Within r2SCAN meta-GGA, Ga on Ru's site in RuTi (space group Pm-3m) (remark: not checked against measurements) is found to have a heat of solution of gallium (references: bulk Ga and bulk Ru) of 1.09 eV.
single Cs atom on freestanding 1T-HfSe2 monolayer with one Se vacancy in the top Se layer was studied in rev-vdW-DF2 on r²SCAN+rVV10 geometries (remark: not checked against measurements; may not be converged), where its Ea for penetration of the sheet from above, from the landing site equals 5.36 eV and its energy barrier for penetration through the sheet from below, measured from the landing site equals 5.30 eV.